Within r2SCAN+rVV10//rev-vdW-DF2, the reaction CCO* → CO* + C* on Ru(10-11) (remark: the same calculation in rev-vdW-DF2 missed its lab check) is found to have an E_a from the adsorbed reactant of 0.44 eV. KPb2 (space group P6_3/mmc, hexagonal) (relaxed using the r2SCAN functional) was studied in HSE06, where its (ρ₀λ)_a, constant mean free path equals 22.0 ×10⁻¹⁶ Ω m², its ρλ along the c axis at constant λ equals 22.7 ×10⁻¹⁶ Ω m² and its product of bulk resistivity and electron mean free path ρ_0λ (constant λ, conductivity averaged over directions) equals 22.2 ×10⁻¹⁶ Ω m². Within r2SCAN, the Ge–K complex (Ge_Si–K_i) in α-quartz SiO2 (space group P3_221, trigonal) (net charge +1 e) (remark: such values missed their lab check) is found to have an initial-state O 1s core-level shift ΔE_B with respect to the perfect crystal for the atom at 1.6 Å from the defect centre of 1.32 eV, an initial-state O 1s core-level shift ΔE_B with respect to the perfect crystal for the atom at 1.8 Å from the defect centre of 1.20 eV, an initial-state O 1s core-level shift ΔE_B with respect to the perfect crystal for the atom at 2.1 Å from the defect centre of 1.16 eV, an initial-state Si 2p core-level shift ΔE_B with respect to the perfect crystal for the atom at 2.7 Å from the defect centre of 1.09 eV, an initial-state O 1s core-level shift ΔE_B with respect to the perfect crystal for the atom at 3.1 Å from the defect centre of 1.12 eV and an initial-state O 1s core-level binding energy shift relative to the pristine crystal, averaged over 2 atoms at 3.2 Å from the defect center (lower value of 2 inequivalent site types at that distance) of 1.11 eV. Si replacing O in yttrium aluminum garnet (Y3Al5O12) was studied in r2SCAN, where its on-site magnetic moment of Si in the -1 charge state, integrated over the PAW sphere equals 0.23 Bohr magnetons. ZrO2 in space group Pca2₁ (No. 29) (in-plane cell vectors of the polar phase's (001) plane scaled by +3% biaxial strain, own orientation of lowest energy) was studied in r2SCAN+rVV10, where its effective coordination of Zr atoms equals 6.5, its average bond length of Zr equals 2.155 Å, its effective coordination of O atoms equals 3.3 and its average bond length of O equals 2.156 Å. Within ωB97M-V/SMD//B3LYP-D4, the aqueous cleavage of the Si-O bond of Si(OH)-O at a corner of the cube Si8O12, whose other corners bear H (a cluster model of SiO2) by HF2⁻ (plus 3 explicit H2O, etchant conc. 1 M, proceeding associatively) (remark: this method missed its lab check) is found to have a G_rel of the reactant complex (RC) at 25 °C, with the infinitely separated reactants set to zero of 16.7 kJ/mol, a Gibbs energy of the addition intermediate at 25 °C measured from the isolated reactants of 3.6 kJ/mol, a relative Gibbs energy of TS2 (Si-O cleavage and H transfer, 25 °C, separated reactants = 0) of 51.3 kJ/mol and a Gibbs energy ΔG of the post-reactive complex relative to the reactants at infinite separation (25 °C) of 10.6 kJ/mol. Within HSE06, In replacing Cd in wurtzite CdS (Δμ_i = 0 for all elements, relative to the elemental phases) (remark: not checked against measurements) is found to have a defect formation energy at mid-gap of -0.34 eV, a q minimizing the formation energy E_f(q) at E_F = E_g/2 above the VBM of 1 e and a defect formation energy ΔH_D,q (q = +1, E_F = E_V) of -1.46 eV. Within HSE06 on r2SCAN geometries, a Ga atom (bonded to 5 O at 1.86 to 1.98 Å) in amorphous InGaZnO4 (cooled at 270 K/ps) (defect-free, quenched sample 5) (remark: such values missed their lab check; a learned potential made the glass) is found to have a gallium-71 quadrupolar coupling C_Q of -11.5 MHz.